Calculated properties

BaAlGa2Si (I4mm, tetragonal) by DFT-LDA (remark: doubtful: it includes the strain energy of another functional's geometry) → ΔE_mix vs. I4mm BaGa3Si and I4mm BaAl3Si 3.142 meV/atom